1. Sc4CoRu2Sn in R-3m: r²SCAN elastic constant C<sub>11</sub> 190 GPa, elastic constant C<sub>12</sub> 92.0 GPa, elastic constant C<sub>13</sub> 76.3 GPa, elastic constant C<sub>33</sub> 195 GPa, elastic constant C<sub>44</sub> 52.6 GPa, elastic constant C<sub>14</sub> -9.6 GPa
2. CaPtGaSn in Cmc21: r²SCAN elastic constant C<sub>44</sub> 44.6 GPa, elastic constant C<sub>55</sub> 68.6 GPa, elastic constant C<sub>66</sub> 38.7 GPa